Simulation summary

Task: estimate the r²SCAN result for Co3Zn [P-6m2].
Answer: average DOS within approximately ±0.4 eV of the Fermi level 0.731 states/eV per atom, near-EF spin polarization -61.63 % and largest local magnetic moment (spin contribution) 1.937 μB

Q: What does HSE06+D3(BJ) give for Ga substituting for In in Bi2Te3-type In2Te3 [R-3m] (1 in 14)?
A: The average DOS within approximately ±0.4 eV of the Fermi level is 0.199 states/eV per atom.

Q: What does optPBE-vdW give for neutral antisite Ca on the Zn sublattice (Ca_Zn) in CaLaZn [No. 107] (27-atom simulation cell)?
A: The average DOS within approximately ±0.4 eV of the Fermi level is 1.113 states/eV per atom.

Task: estimate the BEEF-vdW result for a substitutional O impurity at the H site (O_H) in perovskite LiNiH3 (substituted fraction x = 1/24).
Answer: average DOS within approximately ±0.4 eV of the Fermi level 0.167 states/eV per atom

Q: What does r²SCAN+D3(BJ)-ATM give for Bi3Se4 [No. 166]?
A: The average DOS within approximately ±0.4 eV of the Fermi level is 0.373 states/eV per atom.

Q: What does HSE06 give for an ultrathin sheet of KOsOCl4?
A: The average DOS within approximately ±0.4 eV of the Fermi level is 0.041 states/eV per atom, the near-EF spin polarization is -77.52 % and the largest local magnetic moment (spin contribution) is 1.282 μB.

Q: What does HSE06 give for a neutral Pt vacancy (next to 4 Mo and 8 Pt) in MgMoPt6 [P4/mmm] (32-atom cell)?
A: The average DOS within approximately ±0.4 eV of the Fermi level is 0.454 states/eV per atom.

Task: estimate the revTPSS result for Pd substituting for Au (site 1 of 2) in AuAg2 [P-62m] (1 in 9).
Answer: average DOS within approximately ±0.4 eV of the Fermi level 0.289 states/eV per atom

Task: estimate the PBEsol result for Sr substituting for La in La2Rh4AgSb3 [P-4m2] (1 in 8).
Answer: average DOS within approximately ±0.4 eV of the Fermi level 0.620 states/eV per atom

Q: What does BEEF-vdW give for a substitutional Ga impurity at the Zn site (Ga_Zn) (site 2 of 4) in Hf3VZn8 [No. 8] (substituted fraction x = 1/24)?
A: The average DOS within approximately ±0.4 eV of the Fermi level is 0.659 states/eV per atom, the near-EF spin polarization is -18.06 %, the net magnetic moment of the simulation cell (spin only) is 4.985 μB and the largest local magnetic moment (spin contribution) is 1.987 μB.

Q: What does HSE06 give for Ta3Nb4N7 [I4/mmm]?
A: The average DOS within approximately ±0.4 eV of the Fermi level is 0.332 states/eV per atom.

Q: What does PBEsol give for a substitutional Ru impurity at the Fe site (Ru_Fe) (site 1 of 2) in Fe2Co3 [No. 187] (dopant: Ru, 25%) (remark: doubtful)?
A: The average DOS within approximately ±0.4 eV of the Fermi level is 1.198 states/eV per atom, the near-EF spin polarization is -18.55 %, the net magnetic moment of the simulation cell (spin only) is 5.376 μB and the largest local magnetic moment (spin contribution) is 1.638 μB.

Q: What does N12 give for Ba3ScO [No. 221]?
A: The average DOS within approximately ±0.4 eV of the Fermi level is 1.599 states/eV per atom.

Q: What does OFR2 give for D022 NbAl3 [I4/mmm]?
A: The average DOS within approximately ±0.4 eV of the Fermi level is 0.175 states/eV per atom.

Task: estimate the PBEsol result for neutral antisite Pt on the Zn sublattice (Pt_Zn) (5-fold site) in Y3Pt2Zn9 [No. 12] (28-atom simulation cell) (remark: doubtful: it relaxed to a cell whose proportions differ from the given one's by over 8%).
Answer: average DOS within approximately ±0.4 eV of the Fermi level 0.476 states/eV per atom

Task: estimate the MVS result for Si substituting for Al in Ti6RuAlC4 [P-6m2] (1 in 4).
Answer: average DOS within approximately ±0.4 eV of the Fermi level 0.356 states/eV per atom